compound	space group	system	theory	remark	result
FrLuSe2	R-3m	(11-20) facet, 8.2 Å film	r²SCAN+rVV10	-	ionisation energy 4.38 eV
1T-TiTe2	-	Cr_Ti, 1 in 9	vdW-DF-cx	doubtful: it includes the strain energy of another functional's geometry	ΔE_sub 1.88 eV